First-principles data

magnesium oxide (MgO), Feᵢ center, charge state +2, 4 unpaired electrons / r2SCAN + T-matrix (remark: not checked against measurements; the defect's scattering is probably a little low; a charged defect's resonance can depend on the cell's size; leaves out scattering by the defect's spin or reorientation; rough, as an atom is too loosely held to be harmonic) / lowest resonance frequency of phonon scattering from scattering phase shifts, sharp and broad resonances alike 1.6 THz
amorphous SiO₂ with 4.1 × 10¹⁴ Si-CH₃ groups/cm², etch step (*O)2Si(CH3)2 + H2O(g) → (*O)2Si(CH3)(OH) + CH4(g) (H2O replacing CH3), Si site with initial bond lengths Si-O 1.64, 1.65 Å and Si-C 1.84, 1.85 Å, breaking the 1.85 Å bond, 1.45 nm² cell / rev-vdW-DF2//r2SCAN+rVV10 (remark: r2SCAN+rVV10 missed its lab check on barriers; may include the release of crowding strain; one patch of a glass that a learned potential made; one site of one small amorphous model) / energy barrier from the adsorbed reactants to the transition state 2.19 eV
amorphous InGaZnO₄ capped with amorphous Al₂O₃, Al atom (bonded to 4 O at 1.74 to 1.79 Å; 2.2 Å from the defect's centre; 0.1 Å into the amorphous InGaZnO4 from the interface) at an O vacancy (charge 0; 0.2 Å into the amorphous InGaZnO4 from the interface) in a stack / HSE06 hybrid DFT (remark: one small model of the interface) / ground-state Al partial charge from intrinsic atomic orbitals 1.24 e
H_O-doped TiO₂ anatase (I41/amd) at 1.56% O-site occupancy (9.1×10^20 cm^-3), neutral dopants in a periodic supercell, undoped r2SCAN lattice parameters, without SOC / LAK on r2SCAN geometries (remark: not checked against measurements) / height of the Fermi level above the conduction band bottom for rigid-band doping of the pure crystal to the same free-electron density 0.308 eV / rigid-band DOS at E_F of the host at the same n-type carrier concentration 5.4e+21 per eV per cm³
amorphous Ga-Zn-O with Ga:Zn = 1:5, O atom (neighbours Ga at 1.83 Å (which has 4 O), Zn at 1.92 Å (4 O), Zn at 2.01 Å (4 O)), defect-free, melt-quenched sample 5, broadened by 1 eV, energy scale aligned to the experimental peak of ZnO / r2SCAN with a full core hole (remark: not checked against measurements; a learned potential made the glass) / O K-edge absorption intensity at the top of peak 1 of 2 (as a cross section) 1.22 Mb / σ_peak (O K-edge, 2nd of 2 peaks) 0.45 Mb
zinc-blende ZnS in F-43m, Arᵢ center / DD-RSH-CAM (remark: the carriers may be the host's own; a lower state may be missing; this method missed its lab check) / maximum stable charge state 2 e / lowest stable charge state 0.00 e
hafnium nitride (HfN) in Fm-3m, Brᵢ migration, Br_N at rest (N ejected), p(Br₂) = 1 bar, infinite dilution, compound formation suppressed / r2SCAN+rVV10 + harmonic transition-state theory on rescaled r2SCAN geometries and vibrations (remark: not checked against measurements; the small cell strains the interstitial, raising its energy; the small cell strains the saddle, raising its energy) / common logarithm of the permeability coefficient in atoms per metre per second at 100 °C -156.2 / common logarithm of the permeability coefficient in atoms per metre per second at 400 °C -78.9 / common logarithm of the permeability coefficient in atoms per metre per second at 800 °C -43.1
the aqueous cleavage of the Si-Si bond of SiH2(NH2)-SiH3 (a cluster model of silicon-rich nitride) by HF, 3 further explicit waters, etchant at 1 mol/L, associative path / PBE0-D3(BJ)/SMD//B3LYP-D4 (remark: this method missed its lab check; probably overstates the barrier, as another protonated group would leave first) / ΔG‡ at 25 °C (maximum rise in G from the reactants or any prior minimum) 85.3 kJ mol⁻¹ / log10 of the Eyring rate constant per bond (s⁻¹) at 25 °C and 1 M etchant -2.1
amorphous In-Ga oxide (In:Ga = 2:1), O atom (bonded to 3 In and 1 Ga at 1.85 to 2.40 Å), defect-free, quenched sample 6 / r2SCAN meta-GGA (remark: such values missed their lab check; a learned potential made the glass) / oxygen-17 quadrupolar coupling C_Q 2.21 MHz / quadrupole asymmetry parameter η 0.33
reaction Sc(Me-amd)3* → Sc(Me-amd)2* + Me-amd* on Al/Sc-terminated Al3Sc(111) precovered with 6.9 H per nm², 2.03 nm² cell, Me-amd: N,N'-dimethylacetamidinate / harmonic transition-state theory on r2SCAN+rVV10//rev-vdW-DF2 (remark: the same calculation in rev-vdW-DF2 missed its lab check on clean surfaces' barriers; the layer rearranges into a higher form than its reference, and a lower one may exist; the search may have missed a lower arrangement of the layer; may be too fast, as any rise to the separated fragments isn't counted) / log₁₀ of the forward rate constant k_f (s⁻¹) at 200 °C 9.4 / log₁₀ of the forward rate constant k_f (s⁻¹) at 300 °C 10.0 / log₁₀ of the forward rate constant k_f (s⁻¹) at 400 °C 10.4 / log10(s_r) at 300 °C, with s_r the reactive sticking coefficient without blocking by the layer 0.0
unsupported 6-cation-layer (100) slab cleaved from ferroelectric o-Hf₀.₅Zr₀.₅O₂ (Pca21), bare slab with optimized in-plane lattice, c as the polar axis, Hf planes alternating with Zr planes, areas and positive/negative faces defined as cut / r2SCAN+rVV10 (remark: not checked against measurements; the film left that phase as it relaxed, and what it became depends on the search; the k-mesh can miss a band edge) / electron affinity (positive polarization face) 3.52 eV / χ (P⁻ surface) 3.51 eV
otherwise uncovered (110) surface of InP, reaction Al(CH3)2* → AlCH3* + CH3* (decomposition of an adsorbed fragment; the group's CH3 moves to a surface In atom that is bonded to its site, and its Al atom bonds to a surface P atom that is two bonds from its site) at two bonded surface atoms (In-CH3 and P-Al(CH3)2), A = 1.47 nm² per surface cell / r2SCAN+rVV10 (remark: the surface rearranged as it relaxed) / length of the newly formed C-In bond in the product 2.17 angstrom / length of the newly formed Al-P bond in the product 2.41 angstrom
amorphous In-Ga-O with In:Ga = 1:5, O atom (bonded to 3 Ga; 2.63 Å from the defect) at an O vacancy holding one H (charge -1; as H on metal; the missing O was bonded to 1 In and 2 Ga; nearest metals Ga at 1.8 Å, In at 2.1 Å, Ga at 2.1 Å, Ga at 3.4 Å and Ga at 3.6 Å) / LAK on r2SCAN geometries (remark: such values missed their lab check; a learned potential made the glass; metals trap two of the electrons, and in HSE06 such forms are almost never as stable as charge +1) / oxygen-17 quadrupolar coupling C_Q 4.21 MHz
Ge4Se3S in P-1, interstitial Ru, an ordered alloy / DD-RSH-CAM (remark: a lower state may be missing; this method missed its lab check) / maximum stable charge state 2 e / lowest stable charge state -2 e
formation of cyclo[CCCHCHCHCH]* and H* from cyclo[CCHCHCHCHCH]* on the Pt(111) facet / rev-vdW-DF2 / r(C···H) of the scissile bond in the transition structure 1.45 angstrom / imaginary frequency of the transition state (magnitude, rigid slab) 617 cm⁻¹ / net Bader charge of the adsorbate at the transition state 0.04 e / E_ZPE(TS) − E_ZPE(IS) -0.13 eV
gas-phase dissociative electron attachment e⁻ + HNsBu2 → CH3CHNHCH(CH3)CH2CH3⁻ + C2H5, parent molecule: di-sec-butylamine / CCSD(T)//ωB97X-D3(BJ) (remark: not checked against measurements) / minimum energy thermochemically required for the reaction at 0 K 3.67 eV
In dangling-bond defect (two In–P back bonds, one In–O) in the interfacial region of Al₂O₃ on In-terminated InP(001), 0.4 Å into the InP from interface 2, the lower cation-terminated (001) face of InP against Al2O3, total charge +1, reaction: In-H → bare In + H in a nearby bond / r2SCAN meta-GGA (remark: one path at one site in one model; the bonds that change differ from those named; the products have a lower arrangement; not checked against measurements) / back-reaction barrier, E_b,rev 0.46 eV
Pd adatom at a close-packed Nb(110) step / transition-state theory on PBEsol (remark: the same calculation in r2SCAN+rVV10 missed its lab check on barriers) / downhill hop rate across the step edge, per path, 25 °C 5.6e-06 s⁻¹ / downhill hop rate across the step edge, per path, 100 °C 0.018 s⁻¹ / downhill hop rate across the step edge, per path, 250 °C 180 s⁻¹ / downhill hop rate across the step edge, per path, 400 °C 30000 s⁻¹
Si(001)–SiO₂ interface, Si atom (bonded to 1 H at 1.60 Å and 3 Si at 2.34 Å; bonded to the added H; 8.1 Å into the Si from the interface) at interstitial H (charge +1; 7.0 Å into the Si from the interface) in a stack / HSE06 ΔSCF (remark: atoms' shifts narrowly missed their lab check; one small model of the interface; the frozen core made Si's shifts 12% too large in test molecules) / Si 2p CLS vs. the average BE inside defect-free Si 1.17 eV
Cl-transfer step from adsorbed BCl₃ to the Rh(100) surface, BCl₃* → BCl₂* + Cl* / rev-vdW-DF2 (remark: not checked against measurements) / ΔE of reaction with adsorbates at infinite separation -1.01 eV
interstitial zinc near the interface between amorphous HfO₂ and the underlying amorphous InGaZn₄O₇, 0.5 Å into the amorphous HfO2 from interface 2, bonded to 5 O at charge +2 / HSE06 hybrid DFT (remark: one site in one model) / net magnetic moment (spin only) in charge state +2 0.00 μB / distance from the Zn atom to its nearest bonded neighbor, O, in the +2 charge state 1.966 angstrom / q_IAO(Zn), charge state +2 1.52 e
alpha-alumina in R-3c, Mg_Al-Y_Al complex, ground-state structure at each charge state q / DD-r2SCAN (remark: not checked against measurements) / (+1/0) charge transition level above the VBM 1.40 eV / pressure coefficient of the energy separation from the VBM up to the (+1/0) level -13 meV/GPa / rate of change with pressure of E_C − E_T for the (+1/0) level 64 meV/GPa
cristobalite-like germanium diselenide in I-42d, Bi_Ge center, Δμ_i = 0 for all elements, relative to the elemental phases / HSE06 hybrid DFT (remark: not checked against measurements) / formation energy ΔE_f with the Fermi level at the center of the bandgap 1.24 eV / q minimizing the formation energy E_f(q) at E_F = E_g/2 above the VBM -1 e / formation energy in the +1 charge state with the Fermi level at the valence band maximum 0.77 eV / formation energy in the 0 charge state with the Fermi level at the valence band maximum 1.56 eV / formation energy in the -1 charge state with the Fermi level at the valence band maximum 2.46 eV
amorphous In-Zn-O with In:Zn = 2:1, Zn atom (neighbours O at 1.96, 1.97, 2.01 and 2.02 Å; nearest metal Zn at 2.75 Å; 2.35 Å from the defect) at interstitial H (charge +1; as a hydroxyl; nearest metals Zn at 2.3 Å, In at 2.6 Å, In at 2.7 Å, In at 2.7 Å and In at 2.8 Å) / r2SCAN meta-GGA (remark: not checked against measurements; a learned potential made the glass; the structure isn't a minimum in HSE06; without the cell's charged background, about 0.2 eV higher per unit of positive charge; with the core hole its sign may differ) / initial-state ΔBE(Zn 1s) vs. the Zn mean in the defect-free film 0.46 eV / initial-state chemical shift of the Zn 1s XPS binding energy from the same atom's defect-free value 0.31 eV